r2SCAN run on Al2Pt2Mg in Pmmn finished: interband ε2 at 3 eV = 6.0, interband ε2 at 5 eV = 6.0
r2SCAN run on Ga2ZnAu2 in P63/mmc finished: N_5d(EF) of Au in states/(eV·Au atom) = 0.082, N_3d(EF) of Zn in states/(eV·Zn atom) = 0.008, N_4s(EF) of Ga in states/(eV·Ga atom) = 0.094, N_4p(EF) of Ga in states/(eV·Ga atom) = 0.41
r²SCAN+rVV10 run on RuBr2F6 in P-1 finished: Vzz(Ru) = -2.00 ×10²¹ V/m², EFG asymmetry parameter η at the Ru site = 0.35, magnitude of CQ(Ru) = 22.2 MHz, highest NQR transition frequency for Ru = 6.50 MHz
r2SCAN run on UPd2Na2Se4 in C2/m finished: average volume per atom = 22.6 Å³/atom
r2SCAN run on ZnPt3Mg2 in P-3m1 finished: interband ε2 at 3 eV = 9.4, interband ε2 at 5 eV = 5.5
r2SCAN run on NiLa3 in Pnma finished: relative change in magnetic moment per unit volumetric strain, (dM/M)/(dV/V) = 22.1, bulk modulus under hydrostatic loading = 23.5 GPa
r2SCAN run on Ga2AgNiLa in P4/nmm finished: Vzz(La) = 7.30 ×10²¹ V/m², EFG asymmetry parameter η at the La site = 0.00, magnitude of CQ(La) = 36.4 MHz, highest NQR transition frequency for La = 7.79 MHz, Vzz(Ni) = -0.90 ×10²¹ V/m², EFG asymmetry parameter η at the Ni site = 0.00
r²SCAN+U run on Bi2CoPdO6 in P21/c finished: C46 = -0.9 GPa